Calculated properties

- Ca1 Ir3 La1 Li1 [#160]: r²SCAN atomic volume 18.3 Å³/atom
- skutterudite EuRu$_{4}$P$_{12}$: r²SCAN crystal density 5.87 g cm⁻³, energy relative to competing phases -5 meV per atom, cohesive energy 4.72 eV/atom, DOS at the Fermi level 0.21 per eV per atom
- As2 Fe1 Rb1 Zn1 [#119]: HSE magnetization M 0.00 μB per atom
- SbOF [Aem2]: r2SCAN+D4 E$_{form}$ -1.89 eV/atom
- BiPoI [P3m1]: r2SCAN+rVV10 atomic volume 39.2 Å³/atom
- Tl2Mn2ThSe5 [C2/m]: HSE calculated electronic band gap 2.18 eV
- Be1 Ru3 [#129]: r²SCAN atomic volume 12.1 Å³/atom
- Ba1 C1 Cl1 N1 S1 [#11]: HSE (remark: without LO-TO splitting) highest phonon wavenumber at q = 0 (without LO–TO splitting) 2162 1/cm
- As2 Ca1 Mg5 Sb2 [#164]: r2SCAN+rVV10, averaged at 300 K mean hole effective mass m$_{h}$* 1.04 m_e
- Mg1 O3 Pd1 [#148], temperature: 300: PET-OMAD, anharmonic (SCPH), static frequency at 300 K, on a structure that the potential relaxed and DFT didn't static-limit frequency of the softest q = 0 optical phonon at 300 K from SCPH with a machine-learned force field 222 1/cm
- Li1 Pb2 Rb1 Te3 [#160]: r2SCAN+rVV10 crystal density 6.14 g cm⁻³, energy relative to competing phases 30 meV per atom, cohesive energy 3.10 eV/atom
- cyanogen chloride (CNCl) [#59]: r2SCAN+D4 magnetization M 0.00 μB per atom
- Ba1 F3 P1 Zn2 [#99]: a learned potential E(lowest other structure from search) − E(this crystal) after MLIP-only relaxation of both -66 meV per atom
- KNbO2F2 [Cmc21]: HSE calculated E$_{g}$ (direct) 4.44 eV
- half-Heusler LiMgSb: GGA-PBEsol wavenumber of the strongest IR band 218 1/cm, integrated intensity of the strongest infrared band 849 km/mol per formula unit, total integrated infrared absorption intensity per unit volume 13.87 km/mol per Å³, relative contribution of the strongest band to the total infrared intensity 85 %, frequency of the highest optical mode at q = 0 neglecting LO–TO splitting 276 1/cm
- WNiB2 [Pnma], element: Ni: r2SCAN, harmonic r2SCAN-calculated lowest optical vibrational frequency at Γ (minus sign for imaginary modes) 107 1/cm, r2SCAN maximum zone-center phonon frequency without the nonanalytic correction 811 1/cm, min. cell-doubling phonon freq. (r2SCAN, imaginary as negative) 63 1/cm, phonon ω$_{min}$ (r2SCAN, negative if imaginary, else 0) 0 1/cm, highest lattice vibrational frequency from the r2SCAN meta-GGA 829 1/cm, ⟨ω$_{ph}$⟩ (r2SCAN) 398 1/cm
- Hg2 Sr1 [#74]: linear response in PBEsol λ$_{e}$-ph 0.53
- bismuth antimonide (BiSb) [#166]: r²SCAN E$_{form}$ 0.01 eV/atom
- Cl5 Cs2 Nb1 S1 [#107]: r2SCAN+rVV10 lowest optical phonon frequency at Γ 55 1/cm, maximum phonon frequency ω$_{max}$ at Γ (with NAC) 507 1/cm, average polar-mode frequency ⟨ω⟩ 98 1/cm
- Ca3 Ni2 Se2 [#166]: r²SCAN atomic volume 22.2 Å³/atom
- metaboric acid (HBO$_{2}$) [#4]: r2SCAN+rVV10 magnetization M 0.00 μB per atom
- Cs1 F5 H1 P1 [#1]: r²SCAN crystal density 3.41 g cm⁻³, energy relative to competing phases 7 meV per atom, cohesive energy 3.93 eV/atom
- Nb4CoCu [P4/mcc]: r2SCAN with the coupling to phonons electronic heat capacity coefficient γ$_{el}$ (r2SCAN functional) 32.81 mJ/(mol K²)
- Ga1 Lu3 O6 [#148]: r²SCAN m*$_{DOS}$,e 0.41 m_e, smallest principal value of the conduction-band effective mass tensor 0.40 m_e, effective electron mass m$_{n}$* in the direction of largest mass 0.48 m_e, energy of the next band above the CBM at the same k-point, relative to the CBM 1.22 eV, DOS effective mass m$_{d}$* for holes 6.91 m_e, effective hole mass m$_{h}$* along the direction of smallest mass 2.49 m_e